{"formula": "FePdPtV", "sg": "No. 119", "xc": "PBEsol", "remark": "doubtful", "atomic volume [Å3/atom]": 13.4}
{"formula": "AlMo2W", "sg": "No. 225", "case": "neutral Al vacancy, 32 atoms per supercell, pure elements as reference", "xc": "SevenNet-l3i5 (machine-learned potential)", "energy of formation [eV]": 3.04}
{"formula": "BiNiZr", "sg": "No. 216", "case": "(110) surface plane, 11.0 Å thick film", "xc": "LDA", "work function [eV]": 4.28}
{"formula": "Al7Co5Cu2", "sg": "No. 123", "case": "Zn replacing Al (site 1 of 4), 14.3% Zn doping", "xc": "r2SCAN", "unit cell dimension a [Å]": 2.813, "unit cell dimension c [Å]": 20.70, "average of the 13 shortest interatomic distances from the doping site [Å]": 2.631, "volume change per atom [%]": -0.097}
{"formula": "PdRuSc2", "sg": "No. 123", "xc": "r2SCAN", "electronic DOS in a window of about ±0.4 eV centered on the Fermi energy [states/eV per atom]": 0.337}
{"formula": "AgC2Nb4Sn", "sg": "No. 187", "case": "neutral Sn self-interstitial, 32-atom supercell", "xc": "r2SCAN", "electronic DOS in a window of about ±0.4 eV centered on the Fermi energy [states/eV per atom]": 0.440}
{"formula": "AsS2Sc3", "sg": "No. 12", "xc": "r2SCAN", "bulk modulus B [GPa]": 99}
{"formula": "ordered Cd0.6Hg0.4Se0.6S0.4", "sg": "No. 8", "xc": "r2SCAN", "enthalpy of formation [eV per atom]": -0.54}
{"formula": "beta-tungstic oxide", "sg": "No. 60", "case": "Te replacing W, sublattice concentration 1/8", "xc": "HSE06", "remark": "doubtful: the cells may differ in a second way, such as a distortion that only some of them made, so their differences needn't come from the stated change", "unit cell dimension a [Å]": 7.558, "unit-cell edge length b [Å]": 7.537, "unit cell dimension c [Å]": 7.514, "volume change per atom [%]": -2.953}
{"formula": "CuTa5W4", "sg": "No. 123", "xc": "PBEsol", "atomic volume [Å3/atom]": 16.2}
{"formula": "NbNi2Al5", "sg": "I4/mmm", "xc": "HISS", "calculated band-gap energy [eV]": 0.00}
{"formula": "Cd2SSe5Zn4", "sg": "No. 8", "xc": "Stillinger-Weber (force field)", "Voigt–Reuss–Hill shear modulus [GPa]": 32.05, "VRH Young's modulus [GPa]": 82.55, "highest phonon frequency at q = 0 for the cell used in the calculation [cm⁻¹]": 417.5, "νH": 0.288, "polycrystalline longitudinal elastic wave velocity vl [km/s]": 4.507, "transverse acoustic velocity vT in polycrystalline form [km/s]": 2.461}